Simulation summary

compound & space group & system & method & remark & result \\
\hline
WC & P6̄m2, #187 & WC-type structure, in biaxial tension in (0001), equal strains in the plane, free along its normal & r2SCAN & - & volume change (at 0.8% biaxial strain) 1.3 %; volume change (at 2% biaxial strain) 3.3 %; volume change (at 4% biaxial strain) 6.8 %; volume change (at 6% biaxial strain) 10.3 %; volume change (at 8% biaxial strain) 13.9 %; volume change (at 10% biaxial strain) 17.6 % \\
SnSSe-over-HfSe₂ heterostructure (S-Sn-Se upward) with a top-layer displacement of 7/12 along the long cell diagonal relative to AbC CaB stacking & - & sites lettered from the bottom, anions in capitals, strained to a common lattice, AbC AbC is at 1/3 & r2SCAN+rVV10 & not checked against measurements & energy relative to AbC AbC stacking 21.71 meV per unit cell; interlayer spacing between the facing atomic planes 3.203 Å; electrostatic potential step (vacuum above minus below) 236.2 mV \\
Mo₃Si & Pm3̄n, #223 & He hopping between interstitial positions, under 1 bar of He, as if the solution stayed dilute and no compound formed & RPBE + harmonic transition-state theory on rescaled r2SCAN geometries and vibrations & not checked against measurements & log10 of the permeability in atoms/(m s) (100 °C) -63.6; log10 of the permeability in atoms/(m s) (400 °C) -28.1; log10 of the permeability in atoms/(m s) (800 °C) -11.6 \\
GaN & - & Be–Zn complex (Be_Ga–Zn_Ga), charge -1, spin 1/2, about C1 symmetry & r2SCAN on HSE06 geometries & - & net spin on all the Be atoms -0.01 electrons; net spin on all the Ga atoms -0.01 electrons; net spin on all the N atoms 0.97 electrons; net spin on all the Zn atoms 0.04 electrons \\
α-cristobalite SiO2(101) with 4.9 single silanols per nm² & - & band of the Si-O stretch of OH bonded to Si (mixed with the bend of OH bonded to Si; motion of the slab's own bonds; 5 modes per cell) at the reacting site before the step Hf-O-H* + AlMe3 → Hf-O-AlMe2* + CH4 (earlier: HfCl4 binds at O-H and loses Cl as HCl, then H2O replaces the grafted group's Cl with OH, releasing HCl (three times)), 1.6 nm² cell & rev-vdW-DF2 & such values missed their lab check in r2SCAN+rVV10 & harmonic wavenumber (intensity-weighted mean) 904 cm-1 \\
cubic SrTiO₃ & Pm3̄m, #221 & P substituting for O, with the pure elements as reservoirs & r2SCAN with HSE06 band edges & an unsure finite-size correction; not checked against measurements & formation energy with Fermi level in mid gap 1.47 eV; most stable charge with Fermi level in mid gap 7 e \\
sinoite (Si₂N₂O) & - & Co substituting for Si, charge +1, spin 3, about C1 symmetry, nucleus: Si with 1 O at 1.63 Å and 3 N at 1.71 Å, 3.18 Å from the atom with the most spin & PBEsol on HSE06 geometries & not a gapped ground state in this method & net spin on the atom (in its Voronoi cell) 0.015 electrons \\
unmodified ruthenium (101̄0) & - & ordered monolayer of the carboxylic acid C5H10O2 (R-COOH → RCOO* + ½ H2, R = butyl), 4.36 molecules per nm², 1 per cell & BEEF-vdW on rev-vdW-DF2 geometries & not checked against measurements & reaction energy per molecule (from the uncoated surface and the gas, negative if favourable) -1.77 eV; work function of the uncoated surface 4.97 eV \\
amorphous-phase Zr₂Al₂O₇ & - & reaction Zr-O + H2 → Zr-H + H-O of one molecule with one Zr-O bond, at one 2.17 Å bond picked as typical, with the attacked Zr bonded to 7 O, and the leaving O to 1 Al and 2 Zr at angles of 97° and 107° to the bond, with the molecule beside it, before it reacts & r2SCAN+rVV10 & a learned potential made the glass & distance from the attacked Zr to the leaving O 2.18 Å; distance from the attacked Zr to the molecule's attacking H 4.06 Å; distance from the molecule's attacking H to the transferred H 0.75 Å; distance from the leaving O to the transferred H 2.13 Å \\
HfO2 & Pca21 & F on O's site next to F on O's site, charge -1, spin 1/2, on the O site with 3 Hf at a mean 2.10 Å and the O site with 4 Hf at a mean 2.18 Å, about C1 symmetry, nucleus: Hf with 6 O at 2.07 to 2.42 Å, with the most spin & r2SCAN on HSE06 geometries & this charge is never the stable one; the electron may be partly the host's own & net spin on the atom (in its Voronoi cell) 0.198 electrons \\
P & Cmce, #64 & black-phosphorus-type structure, axes a < c < b, in shear on (010) along [101], other stresses relaxed & optB88-vdW & - & true shear stress (at 14.9% shear strain) 0.56 GPa; true shear stress (at 15.8% shear strain) 0.54 GPa; true shear stress (at 17.5% shear strain) 0.47 GPa \\
4H-SiC & P63mc & As on Si's site next to Sc on Si's site, on the hexagonal site of Si and the quasi-cubic site of Si, net spin 1 μB at charge +1 and 0 μB at charge 0 & HISS & such values missed their lab check & relaxation energy (charge +1, from the geometry of charge 0) 0.48 eV; Huang Rhys factor (charge +1, from the geometry of charge 0) 8.1; effective phonon energy (charge +1, along the +1/0 configuration coordinate) 54 meV; relaxation energy (charge 0, from the geometry of charge +1) 0.52 eV; Huang Rhys factor (charge 0, from the geometry of charge +1) 8.5; effective phonon energy (charge 0, along the +1/0 configuration coordinate) 56 meV \\
transition state for diffusion of O into the Si-terminated C49-TiSi2(021) surface & - & axes a < c < b, 1.2 O atoms/nm², between its most stable site on the surface and that up to 2.37 Å deep & rev-vdW-DF2 & the real surface would probably be partly covered by its own adatoms; the saddle leads to a state with a displaced host atom & vibrational frequency of O in the fixed host (lower of two modes across the path) 430 cm⁻¹; vibrational frequency of O in the fixed host (higher of two modes across the path) 629 cm⁻¹ \\
Al₄Sb₃As & P4̄3m, #215 & Pt substituting for Al, an ordered alloy & DD-RSH-CAM & - & highest stable charge 1 e \\
decomposition of *Ni(C₂H₅)Cl to *NiCl and *C₂H₅ over NiAl(100) & - & - & non-spin-polarized r2SCAN+rVV10//rev-vdW-DF2 in VASP & the same calculation in rev-vdW-DF2 missed its lab check; these minima needn't be the lowest & forward barrier from the local minimum just before the transition state 0.578 eV; reverse barrier from the local minimum just after the transition state 0.572 eV \\
β-Si3N4(0001) with 6.0 NH2 and 6.0 NH per nm² & - & surface N atom (bonded to 2 H and Si, and to Cr of the adsorbate; donating an H bond to N; level with the adsorbate-free surface's top heavy atom) beside the adsorbed product of the step Cr(CO)6 → Cr(CO)5* + CO, coverage 0.67 per nm² & r2SCAN on r2SCAN+rVV10 geometries & the product may have lower forms & Bader charge of N (ground state) -1.59 e; Bader charge of N (with the core hole, counting its charge) -1.45 e \\
amorphous In-Ga-Zn oxide (In:Ga:Zn = 1:3:2) & - & O atom (bonded to 2 Ga and 1 Zn; 3.63 Å from the defect) at an O vacancy holding one H (charge -1; as H on metal; the missing O was bonded to 2 Ga and 1 Zn; nearest metals Ga at 1.5 Å, Ga at 1.6 Å, Zn at 2.0 Å, Ga at 3.5 Å and Zn at 3.5 Å) & HSE06 on r2SCAN geometries & such values missed their lab check; a learned potential made the glass; metals trap two of the electrons, and in HSE06 such forms are almost never as stable as charge +1 & quadrupole coupling C_Q of ¹⁷O 5.85 MHz \\
ferroelectric SrBi₂Ta₂O₉ & - & Cr substituting for Ta & r2SCAN with HSE06 band edges & a further charge may be stable; this method missed its lab check & highest stable charge 1 e; lowest stable charge -2 e \\
the gas-phase protolysis TaBr4F + HF → TaBr3F2 + HBr & - & - & ωB97X-D3(BJ) & - & Ta-F distance (new bond in the first product) 1.87 Å; Ta-F Mayer bond order (new bond in the first product) 1.07; Hirshfeld charge on the Ta in the first product 0.65 e; H-Br distance (new bond in the second product) 1.42 Å; H-Br Mayer bond order (new bond in the second product) 0.99 \\
trigonal LiNbO₃ & - & Ga substituting for Li & DD-RSH-CAM & - & transition level below conduction band (+2/+1) 1.01 eV \\
amorphous In-Zn oxide (In:Zn = 2:1) & - & O atom (of a hydroxyl; neighbours Zn at 1.96 Å (which has 4 O), In at 2.30 Å (6 O), In at 2.30 Å (5 O); H at 0.975 Å; 0.98 Å from the defect) at interstitial H (charge +1; as a hydroxyl; nearest metals In at 2.6 Å, Zn at 2.6 Å, In at 2.7 Å, In at 2.7 Å and In at 3.0 Å), 1 eV broadening, energy scale calibrated to ZnO's measured peak & LAK with a full core hole on r2SCAN geometries & such values missed their lab check; a learned potential made the glass; includes a lasting rearrangement of the glass & onset of the O K-edge absorption (where the cross-section reaches 0.25 Mb) 533.35 eV; centroid of the O K-edge absorption (over 528 to 548 eV) 539.67 eV; peak energy of the O K-edge absorption (1st of 4 peaks) 536.0 eV; peak energy of the O K-edge absorption (2nd of 4 peaks) 542.2 eV; peak energy of the O K-edge absorption (3rd of 4 peaks) 544.4 eV; peak energy of the O K-edge absorption (4th of 4 peaks) 547.2 eV \\
interstitial Rh in amorphous ZrSiO₄ & - & charge +1, mean over cells & HSE06 on r2SCAN geometries & not checked against measurements; a learned potential made the glass & barrier to migrate 10 Å from its lowest site 1.88 eV \\
Ti2AlC & P63/mmc & MAX-phase structure, in tension along [2-1-10], other stresses relaxed & r2SCAN & - & volume change (at 1% tensile strain) 0.7 %; volume change (at 2.5% tensile strain) 1.6 %; volume change (at 5% tensile strain) 3.2 %; volume change (at 7.5% tensile strain) 4.8 %; volume change (at 10% tensile strain) 6.4 %; volume change (at 12.5% tensile strain) 7.8 % \\
CH₃OH on CO-precovered Rh(211) (9.4 CO/nm²) & - & 1.07 nm² cell & rev-vdW-DF2 & - & net Bader charge on the adsorbate 0.13 e; work function change on adsorption -0.30 eV; highest harmonic wavenumber of the adsorbate 3564 cm-1 \\
Ir(111)-(2×2) with 0.25 ML of O in fcc sites & - & Cl atom (bonded to 3 Ir of the surface) of reacted SOCl2 (split into ClOS (on Ir and O) and Cl (on Ir)), coverage 0.98 per nm² & r2SCAN ΔSCF on r2SCAN+rVV10 geometries & not checked against measurements; other products may be lower & core-level Cl 2p3/2 binding-energy shift (relative to Cl bonded to S in gaseous SOCl2, after adding the adsorbate-free surface's work function) -2.34 eV; initial-state part of the Cl 2p3/2 shift (relative to Cl bonded to S in gaseous SOCl2, after adding the adsorbate-free surface's work function) 0.93 eV; final-state (screening) part of the Cl 2p3/2 shift (relative to Cl bonded to S in gaseous SOCl2, after adding the adsorbate-free surface's work function) -3.27 eV \\
Cu & Fm3̄m, #225 & C–vacancy complex (Cᵢ–V_Cu) & r2SCAN & - & relaxation volume (216-site supercell) 3.0 Å³; distance from the defect atom to the nearest Cu atom 1.89 Å; distance from the C defect atom to the center of the vacant site 1.56 Å; Bader charge of the C defect atom -0.89 e \\
As dangling bond backed by one each of As, Ga and In, with a SH group added, near the interface of Al₂O₃ on As-terminated In₀.₅Ga₀.₅As(001) & - & 1.3 Å into the In0.5Ga0.5As from interface 2, the lower As-terminated (001) face of In0.5Ga0.5As against Al2O3 & HISS & one site in one model; the site was built around H, so may be tight; a lower structure may be missing; the passivant also bonds to other atoms; a nearby site is lower; a lower state of another sort isn't counted; not checked against measurements & passivation reaction energy (negative if exothermic) exchanging atoms with orthorhombic S8 and H2 molecules (Fermi level at mid-gap of In0.5Ga0.5As) -0.38 eV; passivation reaction energy (negative if exothermic) from H2S, releasing 1/2 H2 (Fermi level at mid-gap of In0.5Ga0.5As) 0.12 eV \\
bare Co(0001) & - & ordered monolayer of the alkyne C8H6 (R-C≡CH → RCC* + ½ H2, R = phenyl), 3.81 molecules per nm², 2 per cell & optB88-vdW on rev-vdW-DF2 geometries & this kind of calculation missed its lab check; such changes were mostly too negative; noisy by about 0.05 eV & change in work function on coating -1.13 eV \\
amorphous oxide with a metal composition of In:Ga:Zn = 1:1:2 & - & Zn atom (bonded to 4 O; 3.90 Å from the defect) at an O vacancy with one H 3.1 Å away (charge -1; as H on metal; the missing O was bonded to 1 In, 1 Ga and 2 Zn; the metals nearest to the vacant site are In at 1.7 Å, In at 2.1 Å, Zn at 2.2 Å, Ga at 2.7 Å and Zn at 3.2 Å) & r2SCAN & not checked against measurements; a learned potential made the glass; metals trap two of the electrons, and in HSE06 such forms are almost never as stable as charge +1; includes a lasting rearrangement of the glass; without the cell's charged background, about 0.2 eV higher per unit of positive charge; with the core hole its sign may differ & initial-state Zn 1s binding-energy shift (relative to its element's mean in the defect-free film) 0.09 eV; initial-state Zn 1s binding-energy shift (relative to the same atom without the defect) -0.01 eV \\
antipolar orthorhombic Pbca Hf₀.₅Zr₀.₅O₂ with cation fractions of 6.25% magnesium and 6.25% tungsten & - & stress-free, one quasi-random Hf14Zr14Mg2W2O64 cell & PBEsol & not checked against measurements & energy relative to the polar Pca21 phase -8.6 meV per formula unit \\
SiH₃CH₃(a) → CH₃(a) + SiH₃(a) on Si-terminated TaSi₂(101̄2) with 7.9 adsorbed CH₃O per nm² & - & 1.53 nm² cell & harmonic transition-state theory on optB88-vdW//rev-vdW-DF2 & the same calculation in rev-vdW-DF2 missed its lab check on clean surfaces' barriers; the surface itself rearranges; the layer rearranges into a lower form than its reference; an adsorbed state may be short-lived; it may split as it lands; the layer has a lower arrangement that the search missed; the barrier may be too high, as the path starts above the reactants' lowest state; counts from the reactant's rearranged layer; the top may be too high, as its layer is in a higher form than the reactant's; the search may have missed a lower arrangement of the layer; may include a further rebuilding of the surface & log10 of the forward rate constant in s⁻¹ (200 °C) -29.2; log10 of the forward rate constant in s⁻¹ (300 °C) -22.3; log10 of the forward rate constant in s⁻¹ (400 °C) -17.5 \\
gas-phase dissociation SeMePh⁻ (in loosely held pieces) → SeMe⁻ + Ph & - & - & ωB97M-V//ωB97X-D3(BJ) & not checked against measurements; the ion is at best metastable & dissociation energy at 0 K 1.24 eV \\